DFT results

crystal	system	method	remark	quadrupole coupling C_Q of ⁷¹Ga [MHz]	field-gradient asymmetry η
amorphous InGaZnO4 with a low mass density of 4.75 g cm⁻³	Ga atom (with a share of the trapped electrons; neighbours O at 1.77, 1.89, 1.90 and 1.92 Å; nearest metal Ga at 2.70 Å; 2.16 Å from the defect) at an O vacancy (charge 0; the missing O was bonded to 1 In, 2 Ga and 1 Zn; nearest metals Ga at 1.6 Å, In at 2.1 Å, Ga at 2.2 Å, Zn at 2.5 Å and Ga at 2.9 Å)	LAK on r2SCAN geometries	such values missed their lab check; a learned potential made the glass	-25.0	0.73